Simulation summary

1. 2H-tungsten diselenide, nitrogen replacing selenium, 2H polytype, at the measured lattice, charge -1, C3v symmetry, local vibrational mode: the 3rd highest of 3, mostly of atoms other than the defect's N, in a phonon gap: PBEsol (remark: its lab check passed, but had no case like this) harmonic wavenumber 165 cm-1
2. amorphous InGaZnO₄ slab bearing 6.9 OH per square nanometer of surface, band of the O-H stretch of hydrogen-bonded OH bonded to In and Zr (one mode per cell) at the reacting site before the step O-ZrCl3* + H2O → O-ZrCl2(OH)* + HCl (earlier: ZrCl4 binds at O-H and loses Cl as HCl), lateral cell size 1.2 nm²: r²SCAN+rVV10 (remark: such values missed their lab check in r2SCAN+rVV10; one small patch, and a learned potential made the glass; other bonds also changed, which the equation doesn't show) harmonic wavenumber 2515 cm-1, harmonic wavenumber with D in place of H 1839 cm-1
3. Si0.5Ge0.5(100)-(2×1), with one H on each dimer atom, band of the symmetric C-H stretch of CH3 bonded to N (2 modes per cell) at the reacting site after the step Si-H* + Hf(NEtMe)4 → Si-Hf(NEtMe)3* + HNEtMe, 1.2 nm² cell: r²SCAN+rVV10 (remark: one random arrangement of the alloy; the product may have lower forms) harmonic wavenumber (intensity-weighted mean) 2926 cm-1, anharmonic wavenumber (Morse estimate) 2790 cm-1, harmonic wavenumber with D in place of H 2100 cm-1
4. clean Ir(111), band of the symmetric C-H stretch of CH2 bonded to C and Ir (one mode per cell) at the reacting site after the step ZnEt* → Zn* + Et* (earlier: ZnEt2 dissociates at its bond to Et), lateral cell size 1.0 nm²: r²SCAN+rVV10 (remark: such values missed their lab check in r2SCAN+rVV10; noisy force constants; the product may have lower forms) harmonic wavenumber 2995 cm-1, anharmonic wavenumber (Morse estimate) 2859 cm-1, harmonic wavenumber with D in place of H 2176 cm-1
5. cubic boron arsenide [F-43m, no. 216], carbon replacing arsenic, charge -1, Td symmetry, local vibrational mode: the 2nd highest of 4, mostly of atoms other than the defect's C, 3-fold degenerate, in a phonon gap: PBEsol at r²SCAN's lattice (remark: its lab check passed, but had no case like this) harmonic wavenumber (64-site cell, one k-point) 579 cm-1
6. α-tin monoxide [P4/nmm, no. 129], pair made of potassium replacing tin and the hydrogen interstitial, charge 0, C1 but nearly Cs symmetry, local vibrational mode: the highest of 3, mainly a stretch of O-H: RPBE at r²SCAN's lattice (remark: the structure may be metastable in r2SCAN) harmonic wavenumber 3331 cm-1
7. α-cristobalite SiO₂(101) with a single-silanol density of 4.9 nm⁻², band of the O-H stretch of OH bonded to Hf (the higher in wavenumber of 2 such; one mode per cell) at the reacting site after the step Hf-O-H* + SiMe3(NMe2) → Hf-O-SiMe3* + HNMe2 (earlier: HfCl4 binds at O-H and loses Cl as HCl, then H2O replaces the grafted group's Cl with OH, releasing HCl (three times)), lateral cell size 1.6 nm²: PBEsol (remark: such values missed their lab check in r2SCAN+rVV10; another conformer than in r2SCAN+rVV10; the product may have lower forms) harmonic wavenumber 3749 cm-1
8. (2×2)-O/Ru(0001), 0.25 ML in hcp hollow sites, band of the C-H stretch of CH3 bonded to N (the highest in wavenumber of 3 such; 3 modes per cell) at the reacting site after the step Ti(NMe2)4 → Ti(NMe2)3* + NMe2*, lateral cell size 1.0 nm²: PBEsol (remark: such values missed their lab check in r2SCAN+rVV10; the product may have lower forms) harmonic wavenumber (intensity-weighted mean) 2917 cm-1
9. bare bixbyite In2O3(111), band of the antisymmetric Mo-O stretch of O bonded to In and Mo (2 modes per cell) at the reacting site after the step MoO2Cl2 → MoO2Cl* + Cl*, 1.8 nm² cell: rev-vdW-DF2 (remark: such values missed their lab check in r2SCAN+rVV10; other bonds also changed, which the equation doesn't show; the product may have lower forms) harmonic wavenumber (intensity-weighted mean) 853 cm-1
10. indium phosphide (InP), pair made of cadmium replacing indium and nitrogen replacing phosphorus, charge -1, C3v symmetry, local vibrational mode: the 2nd highest of 2: r²SCAN harmonic wavenumber 393 cm-1, harmonic wavenumber (64-site cell, one k-point) 394 cm-1, harmonic wavenumber (¹⁵N in place of ¹⁴N at the defect's N) 381 cm-1
11. hexagonal lanthanum oxide [P-3m1, no. 164], pair made of silicon replacing lanthanum and a missing oxygen atom, charge +3, at a 4-fold site of O, 6-fold site of O and a 4-fold site of O, C1 symmetry, local vibrational mode: the 3rd highest of 4, mainly a stretch of O-Si: r²SCAN (remark: its lab check passed, but had no case like this) harmonic wavenumber 783 cm-1, harmonic wavenumber (³⁰Si in place of ²⁸Si at the defect's Si) 780 cm-1, harmonic wavenumber (¹⁸O in place of ¹⁶O at an O 1.68 Å from the defect's Si) 752 cm-1
12. HZO (HfZrO₄) [Pc, no. 7], pair made of silicon replacing hafnium and strontium replacing hafnium, polar orthorhombic phase, Hf and Zr in alternate (001) planes, charge -2, C1 symmetry, local vibrational mode: the highest of 3: r²SCAN (remark: its lab check passed, but had no case like this) harmonic wavenumber 885 cm-1, harmonic wavenumber (³⁰Si in place of ²⁸Si at the defect's Si) 879 cm-1
13. gallium phosphide (GaP), pair made of nitrogen replacing phosphorus and a missing phosphorus atom, charge +3, Cs symmetry, local vibrational mode: the highest of 3, mainly a stretch of Ga-N: HSE06 at r²SCAN's lattice harmonic wavenumber (64-site cell, one k-point) 582 cm-1
14. clean Rh(111), band of the antisymmetric C-H stretch of CH3 bonded to O (2 modes per cell) at the reacting site before the step OMe* + H* → MeOH (earlier: MeOH dissociates at a bond to H), lateral cell size 1.0 nm²: r²SCAN+rVV10 (remark: such values missed their lab check in r2SCAN+rVV10) harmonic wavenumber (intensity-weighted mean) 3090 cm-1, anharmonic wavenumber (Morse estimate) 2959 cm-1, harmonic wavenumber with D in place of H 2294 cm-1
15. β-Si₃N₄(0001) surface terminated with 6.0 NH₂ and 6.0 NH per nm², band of the symmetric Si-N stretch of N bonded to Hf and two Si (one mode per cell) at the reacting site before the step N-H* + N-Hf(NH2)3* → (N)2Hf(NH2)2* + NH3 (earlier: HfCl4 binds at N-H and loses Cl as HCl, then NH3 replaces the grafted group's Cl with NH2, releasing HCl (three times)), lateral cell size 1.5 nm²: r²SCAN+rVV10 (remark: such values missed their lab check in r2SCAN+rVV10) harmonic wavenumber 830 cm-1
16. Si(100)-(2×1), with one NH2 and one H on each dimer, and every NH2 on the same side of the row, band of the C-C stretch of CH3 bonded to C (mixed with the rock of CH3 bonded to C; the higher in wavenumber of 2 such; one mode per cell) at the reacting site after the step N-H* + Hf(NEtMe)4 → N-Hf(NEtMe)3* + HNEtMe, 1.2 nm² cell: rev-vdW-DF2 (remark: the product may have lower forms) harmonic wavenumber 1035 cm-1
17. clean Al(111), band of the C-O stretch of CO bonded to Al (mixed with the C-O stretch of CO bonded to Ru; one mode per cell) at the reacting site after the step Ru(dmbd)(CO)3 → Ru(dmbd)(CO)2* + CO* (dmbd = 2,3-dimethylbutadiene), lateral cell size 1.1 nm²: rev-vdW-DF2 (remark: such values missed their lab check in r2SCAN+rVV10; the product may have lower forms) harmonic wavenumber 1921 cm-1
18. germanium (Ge), pair made of a substitutional arsenic impurity and a substitutional silicon impurity, at the measured lattice, charge +1, C3v symmetry, local vibrational mode: the 2nd highest of 2, mainly a stretch of As-Si: PBEsol harmonic wavenumber (64-site cell, one k-point) 345 cm-1
19. amorphous HfO₂ slab bearing 6.7 OH per square nanometer of surface, band of the O-H stretch of weakly hydrogen-bonded OH bonded to two Hf (one mode per cell) at the reacting site after the step O-H* + O-HfCl3* → (O)2HfCl2* + HCl (earlier: HfCl4 binds at O-H and loses Cl as HCl), lateral cell size 1.2 nm²: PBEsol (remark: such values missed their lab check in r2SCAN+rVV10; one small patch, and a learned potential made the glass; the product may have lower forms) harmonic wavenumber 3450 cm-1
20. 4H-SiC [P63mc], B on Si's site next to B on Si's site, 4H polytype, charge -1, C1 symmetry, local vibrational mode: the highest of 5, mostly of atoms other than the defect's B and B, in a phonon gap: HSE06 at r²SCAN's lattice (remark: its lab check passed, but had no case like this) harmonic wavenumber 725 cm-1
21. bare Mo(110), band of the in-plane vibration of H bonded to three Mo (mixed with the up-and-down vibration of H bonded to three Mo; the higher in wavenumber of 2 such; one mode per cell) at the reacting site before the step C5H5* + H* → CpH (earlier: CpH dissociates at a bond to H), 1.1 nm² cell: PBEsol (remark: such values missed their lab check in r2SCAN+rVV10) harmonic wavenumber 866 cm-1
22. bare anatase TiO2(101), band of the Mo-O stretch of O bonded to Mo and two Ti (one mode per cell) at the reacting site after the step MoO2Cl2 → MoO2Cl* + Cl*, 1.2 nm² cell: r²SCAN+rVV10 (remark: such values missed their lab check in r2SCAN+rVV10; the product may have lower forms) harmonic wavenumber 775 cm-1
23. bare Cu(111), band of the symmetric Cu-O stretch of O bonded to three Cu (one mode per cell) at the reacting site after the step MoO2Cl2 → MoOCl2* + O*, 0.9 nm² cell: PBEsol (remark: such values missed their lab check in r2SCAN+rVV10; the product may have lower forms) harmonic wavenumber 508 cm-1
24. C [Fd-3m], interstitial C next to interstitial H, charge 0, Cs symmetry, local vibrational mode: the highest of 7, mainly a stretch of C-H: HSE06 at r²SCAN's lattice harmonic wavenumber 3822 cm-1